Within MS-PBEl, SrBi2In2O7 (R32) is found to have an E_form of -1.44 eV/atom.

barium selenide (BaSe) (R3m) (on the lattice of BaTe) was studied in hybrid DFT (HSE06), where its calculated E_g^dir equals 2.935 eV. As measured, unstrained BaSe (NaCl structure, Fm-3m) has a smallest direct gap of 3.66 eV (2 K, at X).

MgMn4Se2Te3 (I-4m2) was studied in hybrid DFT (HSE06), where its E_form equals -0.90 eV/atom.

Within hybrid DFT (HSE06), NaGaSe2 (I-42d) is found to have an electron effective mass m* of 0.23 m0.

Zr3Se2S (R32) was studied in hybrid DFT (HSE06), where its transverse sound velocity v_t of the polycrystalline aggregate equals 3.601 km s⁻¹ and its elastic-constant Debye temperature T_D equals 445.2 K.

PbGa2Te4 (Cccm) was studied in DFT (LDA), where its electron effective mass m* equals 0.23 m0.

Within DFT-PBEsol, Rb3LuBr6 (R-3) is found to have an elastic constant C44 of 4.24 GPa, a highest Γ-point phonon frequency of the simulation cell of 164.9 1/cm, a ν (Hill average) of 0.350, a longitudinal sound speed in the polycrystalline material of 2.142 km s⁻¹, a transverse sound velocity v_t of the polycrystalline aggregate of 1.030 km s⁻¹ and an elastic-constant Debye temperature T_D of 101.5 K.

Ti3Te5Se (P31m) was studied in r2SCAN+rVV10, where its calculated energy band gap equals 0.00 eV.

Cs4AgAuPAs (Cm) was studied in DFT (r2SCAN), where its electron effective mass m* equals 0.40 m0.

Within MACE-MPA-0 (machine-learned potential), Pb6SiO8 (F-43m) is found to have a longitudinal sound speed in the polycrystalline material of 2.737 km s⁻¹, a transverse sound velocity v_t of the polycrystalline aggregate of 1.519 km s⁻¹ and an elastic-constant Debye temperature T_D of 182.5 K.

Within optB88-vdW, 3R-niobium disulfide (+2.25% shear strain between [11-20] and [1-100]) is found to have an average DOS within approximately ±0.2 eV of the Fermi level of 0.967 states/eV per atom, a ⟨v_F⟩ of 2.140 10⁵ m/s, a strain energy of 1.693 meV/atom and a shear stress τ of 1.219 GPa.

Within DFT (r2SCAN), LiAlSiSe4 (I-4) is found to have a cell volume per atom of 24.2 Å^3/atom.